Computed values

1. InGaZnO4 (amorphous, quench rate = 3 K/ps), O atom (bonded to 2 In, 1 Ga and 1 Zn; to 2 In and 1 Ga without the defect; 3.35 Å from the defect) at interstitial H (charge +1; as a hydroxyl; nearest metals Zn at 2.4 Å, Zn at 2.5 Å, In at 2.7 Å, Ga at 2.7 Å and Zn at 2.8 Å): DFT-r2SCAN (remark: such values missed their lab check; a learned potential made the glass; includes a lasting rearrangement of the glass) quadrupole coupling C_Q of ¹⁷O -2.74 MHz, field-gradient asymmetry η 0.54